DFT results

| crystal | symmetry | case | theory | γ_surf [J m-2] |
|---|---|---|---|---|
| CaHgSn | Pnma | (112) surface | r²SCAN+rVV10 | 0.73 |